Calculated properties

| formula | system | functional | remark | sixth-layer segregation energy, referenced to the ninth layer, negative if favourable [eV] | segregation energy from the ninth atomic layer to the top atomic layer, with that site's H released to the gas as ½ H2, negative if favourable [eV] |
|---|---|---|---|---|---|
| H-terminated Ge(001)-(2×1) | neutral In atom on Ge's site, 1.28 nm² cell | HSE06-D3(BJ)//r2SCAN+rVV10 | r2SCAN+rVV10 missed its lab check | 0.00 | -0.33 |